First-principles data

[r²SCAN ΔSCF on r²SCAN+rVV10 geometries] hydroxylated (-111) surface of monoclinic HfO2 with 2.3 terminal and 2.3 bridging OH groups per nm², surface Hf atom (bonded to 6 O, and to Cl of the adsorbate; 1.6 Å below the adsorbate-free surface's top heavy atom; one of 2 alike) beside intact adsorbed NbCl5, surface concentration Γ = 0.76 nm⁻² (remark: its lab check passed, but had no case like this; its calibration, in a metal, may not carry over; a bond of the surface opens; less sure for a transition metal in a compound): Hf 4f7/2 binding energy (referenced to the vacuum level of the adsorbate-free surface, calibrated to one measured line) = 21.52 eV